{"formula": "rhombohedral CoNi", "sg": "No. 166", "xc": "r²SCAN", "formation energy [eV/atom]": 0.02}
{"formula": "elpasolite Cs2LiYBr6", "xc": "r2SCAN+rVV10", "formation energy [eV/atom]": -2.10}